DFT results

When BiIrNiSbSr in P4/nmm is calculated with SCAN, the density of states within about 0.2 eV of the Fermi level is 0.690 states/eV per atom.

When CuNi3Pt4 in P4/mmm is calculated with LDA+SOC, the density of states within about 0.2 eV of the Fermi level is 1.605 states/eV per atom, the largest spin moment on one atom is 0.471 μB and the largest orbital moment on one atom, in size is 0.057 μB.

When Cr3Si-type GeV3 (shear strain of +1.8% between the [110] and [001] directions) is calculated with LDA, the density of states within about 0.2 eV of the Fermi level is 1.579 states/eV per atom.

We ran LDA on platinum disulfide in Pnnm and found that its density of states within about 0.2 eV of the Fermi level is 0.459 states/eV per atom.

We ran PBEsol on AlCuV in P4/nmm (-1.5% biaxial strain parallel to (100), zero out-of-plane strain) and found that its density of states within about 0.2 eV of the Fermi level is 0.538 states/eV per atom, its energy relative to the unstrained cell is 6.839 meV/atom and its mean in-plane stress, positive in tension is -5.412 GPa.

We ran rSCAN on BaGeO6Ru in P312 and found that its density of states within about 0.2 eV of the Fermi level is 0.403 states/eV per atom, its spin polarisation near the Fermi level is 99.25 % and its largest spin moment on one atom is 1.420 μB.

We ran PBEsol on FeS4Zn3 in I-42m and found that its density of states within about 0.2 eV of the Fermi level is 0.517 states/eV per atom, its spin polarisation near the Fermi level is -99.99 %, its shear modulus (Hill average) is 30.85 GPa, its Young's modulus (Hill average) is 81.83 GPa, its elastic constant C11 is 103.2 GPa and its elastic constant C12 is 66.67 GPa.

When Co6MoNb in P4/mmm is calculated with LDA, the density of states within about 0.2 eV of the Fermi level is 1.193 states/eV per atom, the spin polarisation near the Fermi level is -5.63 % and the largest spin moment on one atom is 0.745 μB.

We ran r2SCAN on AsErPd in F-43m and found that its density of states within about 0.2 eV of the Fermi level is 2.320 states/eV per atom, its mean Fermi velocity is 0.325 10⁵ m/s, its spin polarisation near the Fermi level is -97.34 % and its largest spin moment on one atom is 2.871 μB.

We ran PBEsol on In3GaO in Pm-3m (on the lattice of Y3GaO) and found that its density of states within about 0.2 eV of the Fermi level is 0.532 states/eV per atom, its elastic constant C11 is 76.28 GPa, its elastic constant C12 is 66.79 GPa and its elastic constant C44 is -10.66 GPa.

When Al3BN2Sb2 in Pm is calculated with BEEF-vdW, the density of states within about 0.2 eV of the Fermi level is 0.248 states/eV per atom.

We ran PBEsol on Fe5Ni2Pt in I4/mmm and found that its density of states within about 0.2 eV of the Fermi level is 0.921 states/eV per atom, its spin polarisation near the Fermi level is -52.86 % and its largest spin moment on one atom is 2.632 μB.